crystal  system  theory  remark  result
H-covered Ge(110) with one adatom bound to each topmost Ge  etch step (*Ge)(*GeH)2GeF + HCl(g) → (*GeH)2GeClF + *GeH (HCl breaking the Ge-Ge back bond), 1.36 nm² surface cell  r2SCAN+rVV10  this method missed its lab check on barriers  activation energy from the adsorbed state 1.84 eV; transition state energy E_TS referenced to the free reactants 1.52 eV; reverse barrier height 1.76 eV
Cl/α-cristobalite SiO2(101) at a coverage of 4.9 nm⁻²  etch step (*O)3SiCl + HCl(g) → (*O)2SiCl2 + *OH (HCl breaking the Si-O back bond), 1.63 nm² surface cell  HSE06-D3(BJ)//r2SCAN+rVV10 with a ωB97M-V cluster correction  r2SCAN+rVV10 missed its lab check on barriers  activation energy from the adsorbed state 1.70 eV; transition state energy E_TS referenced to the free reactants 1.51 eV; reverse barrier height 0.65 eV; overall activation energy (maximum energy increase from any state to any subsequent state) 1.70 eV
H-passivated Si(100)-(2×1), each dimer atom bonded to one H  reaction Si-H* + Sb(NMe2)3 → Si-Sb(NMe2)2* + HNMe2 (ligand exchange on a hydrogen-ended surface), 1.18 nm² surface cell  HSE06-D3(BJ)//r2SCAN+rVV10  not checked against measurements  activation energy from the adsorbed state 0.54 eV; relative energy of the transition state (zero = separated reactants) -0.30 eV; reverse activation barrier measured from the adsorbed final state 0.52 eV
clean monoclinic ZrO2(-111) surface  ligand transfer O* + BF3 → O-BF2* + F*, which hands F to a top Zr atom (originally bonded to 6 O), 1.33 nm² surface cell  HSE06-D3(BJ)//r2SCAN+rVV10  not checked against measurements; a higher saddle may lie on the way; the ligand ends on another atom; the saddle covers only a later part of the step  activation energy from the adsorbed state 0.29 eV; apparent activation barrier relative to the separated reactants -2.09 eV
bare a-HfO2  etch step *HfBr3 + HBr(g) → *HfBr3-Br + H (on 1 O), where Br is shared with Hf and Hf (HBr splitting its H-Br bond; once the site has reacted with 3 HBr), 1.19 nm² surface cell  HSE06-D3(BJ)//r2SCAN+rVV10  not checked against measurements; a higher saddle may lie on the way; a lower path may exist; a surface atom is also pulled from its site; one patch of a glass that a learned potential made; the saddle covers only a later part of the step; the saddle may be that of another motion  ΔE‡ relative to the initial state 0.01 eV; apparent activation barrier relative to the separated reactants -0.72 eV; overall energy barrier (largest energy rise from any state to any later state) 0.01 eV
bare (110) surface of GaSb  etch step *SbH2 + *SbH → *Sb + SbH3(g) (SbH3 forming from SbH2 and a neighbouring SbH; once the site has reacted with 3 HCl), 1.58 nm² surface cell  rev-vdW-DF2//r2SCAN+rVV10  not checked against measurements; the initial surface may have a lower form; the path doesn't form the gaseous product  activation energy E_a 1.22 eV
NH2/NH-terminated β-Si3N4(0001) (6.0 and 6.0 nm⁻², respectively)  etch step (*N)2(*NH)SiF + HF(g) + HF(g) → (*N)2SiF2···*NH2 + HF(g) (HF adding across the Si-N back bond (to *NH), with a second HF as the proton's relay), 1.50 nm² surface cell  rev-vdW-DF2//r2SCAN+rVV10  r2SCAN+rVV10 missed its lab check on barriers; a higher saddle may lie on the way  activation energy from the adsorbed state 1.13 eV; apparent activation barrier relative to the separated reactants -0.49 eV; backward barrier from an intermediate 0.21 eV; overall barrier including desorption (largest rise from any state to a later one) 1.79 eV
Co(0001) clean surface  reaction Me* + H* → CH4 (ligand's removal by adsorbed hydrogen; following CH4 → Me* + H*), 0.84 nm² surface cell  RPBE//r2SCAN+rVV10  not checked against measurements; a higher saddle may lie on the way  energy barrier 1.01 eV; reverse activation barrier measured from the adsorbed final state 1.42 eV
α-phase Al2O3(0001) surface after hydroxylation, with an areal density of bridging OH of 15.3 nm⁻²  reaction O-H* + Ni(iPr-amd)2 → O-Ni(iPr-amd)* + HiPr-amd (first ligand exchange; iPr-amd = N,N'-diisopropylacetamidinato), 1.37 nm² surface cell  HSE06-D3(BJ)//r2SCAN+rVV10  r2SCAN+rVV10 missed its lab check on barriers; a higher saddle may lie on the way; a spin crossing wasn't calculated; crowded by its periodic images  activation energy from the adsorbed state 0.52 eV; relative energy of the transition state (zero = separated reactants) -0.91 eV; reverse activation barrier measured from the adsorbed final state 0.60 eV
clean GaAs(001)-c(4×4)β surface  reaction Bi(CH3)3(g) → Bi(CH3)2* + CH3* (dissociative adsorption) at the two atoms of one dimer (bare As and bare As), middle dimer in its block, cell area 1.28 nm²  HSE06-D3(BJ)//r2SCAN+rVV10  r2SCAN+rVV10 missed its lab check on barriers  activation energy from the adsorbed state 2.01 eV; relative energy of the transition state (zero = separated reactants) 1.36 eV; activation energy of the reverse reaction 2.59 eV; overall activation energy, largest rise from any state to a later one 2.01 eV
clean monoclinic WO3(001)  reaction H2 → H* + H* (dissociative adsorption), 1.08 nm² surface cell  r2SCAN+rVV10  this method missed its lab check on barriers  activation energy from the adsorbed state 1.00 eV; relative energy of the transition state (zero = separated reactants) 0.82 eV; activation energy of the reverse reaction 0.02 eV; overall activation energy, largest rise from any state to a later one 1.00 eV